Calculated properties

- MoW₃Se₄S₄ (space group P6̄m2): r2SCAN and r2SCAN+rVV10 static k value 12
- MnLaBaN₄ (space group P2₁/m): r2SCAN meta-GGA static k value 20
- h-BN-type magnesium monoxide: r2SCAN meta-GGA static k value 7; vs expt.: MgO (cubic, Fm-3m): static permittivity = 10
- Ca3Ga2O6 (space group I4/mmm): r2SCAN meta-GGA static k value 33
- monoclinic potassium hexachlorotellurate(IV): r2SCAN and r2SCAN+rVV10 static k value 7
- Pb₄Zr₃TiO₁₂ (PZT 75/25) (space group P1): r2SCAN meta-GGA static k value 89; vs expt.: PbZr0.75Ti0.25O3 (alloy): static permittivity = 380 (ceramic, doped with 1 mol% Nb2O5)
- ThNaKF₆ (space group P3̄): r2SCAN meta-GGA static k value 8
- Fe(H2PO4)2·2H2O (space group P21/c): r2SCAN+U+rVV10 and HSE06 static k value 5
- Ca₂GeP₂ (space group Cmc2₁): r2SCAN meta-GGA static k value 20
- MnSb2S4 (space group Pnma): r2SCAN and PBEsol+U static k value 33
- InAgTeSe (space group Cc): r2SCAN and r2SCAN+rVV10 static k value 12
- ordered AuSe₀.₅S₀.₅ (space group Cm): r2SCAN and r2SCAN+rVV10 static k value 13
- P2-NaCoO2 (space group P63/mmc): r2SCAN+U static k value 8
- SnMn₄O₈ (space group C2/m): r2SCAN+U and HSE06 static k value 12
- Ag₃Co(CN)₆ (silver cobalticyanide) (space group P3̄1m): r2SCAN meta-GGA static k value 4
- bulk Janus 3R-molybdenum sulfoselenide: r2SCAN and r2SCAN+rVV10 static k value 13
- GaPO₂S₂ (space group C2): r2SCAN meta-GGA static k value 6
- beta-hafnium oxyphosphate: r2SCAN meta-GGA static k value 10
- SnZn₂Se₄ (space group I4̄): r2SCAN and r2SCAN+rVV10 static k value 10
- InB₄O₇ (space group Pmn2₁): r2SCAN and HSE06 static k value 16
- Sc₂SiO₇C (space group P1̄): r2SCAN meta-GGA static k value 13
- Nd₃S₂Br₅ (space group Pnma): r2SCAN and r2SCAN+rVV10 static k value 13
- TbTlSe₂ (space group R3̄m): r2SCAN and r2SCAN+rVV10 static k value 21
- Na₂MnSiO₄ (sodium manganese orthosilicate) (space group Pc): r2SCAN+U and HSE06 static k value 6
- BaCuP2O7 (space group P-1): r2SCAN and HSE06 static k value 8
- tetragonal perovskite bismuth cobaltate: r2SCAN+U and HSE06 static k value 43
- Dy₂GeO₅ (space group C2/c): r2SCAN meta-GGA static k value 12
- Te₂SO₇ (space group Pmn2₁): r2SCAN and r2SCAN+rVV10 static k value 15
- CuYSrS₃ (space group Cmcm): r2SCAN meta-GGA static k value 14
- orthorhombic CuSrO₂: PBEsol+U static k value 14
- GaSbO₄ (gallium antimonate) (space group I4₁md): r2SCAN meta-GGA static k value 12
- HfSrGeO₅ (space group C2/c): r2SCAN meta-GGA static k value 16